Calculated properties

With HSE06 on r2SCAN geometries, we obtain for a Ga atom (bonded to 4 O; 3.68 Å from the defect) at an O vacancy holding two H (charge 0; as two H on metals; the missing O was bonded to 3 In and 1 Ga; nearest metals Ga at 1.7 Å, In at 2.1 Å, In at 2.3 Å, In at 2.6 Å and Zn at 3.4 Å) in amorphous form of InGaZnO4 (remark: such values missed their lab check; a learned potential made the glass) a quadrupole interaction constant C_Q of the ⁷¹Ga nucleus of 24.5 MHz.
Calculations on Ga on Be's site in wurtzite BeO (space group P63mc) (with the pure elements as reservoirs) with rev-vdW-DF2 with HSE06 band edges (remark: not checked against measurements) yield a formation energy with the Fermi level at midgap of 4.66 eV and a most stable charge state with the Fermi level at midgap of 1 e.
With harmonic transition-state theory on rev-vdW-DF2, we obtain for the surface reaction CH2NH_ads → CH2_ads + NH_ads over Mo(111) (remark: this method missed its lab check on barriers) a log10 k_fwd (s⁻¹) at 200 °C of 4.6, a log10 k_fwd (s⁻¹) at 300 °C of 6.1, a log10 k_fwd (s⁻¹) at 400 °C of 7.1, a log₁₀(k_−1/s⁻¹), reverse step, per site with θ = 1 for each reacting adsorbate, T = 300 °C of 0.7 and a log₁₀ of the surface reaction probability per collision from the gas phase at 300 °C of 0.0.
With r2SCAN+rVV10, we obtain for α-cristobalite SiO2(101) with 4.9 single silanols per nm², after replacing 0.6 OH per nm² by F (1.63 nm² cell) a number of back bonds broken in the simulation cell of 0.0.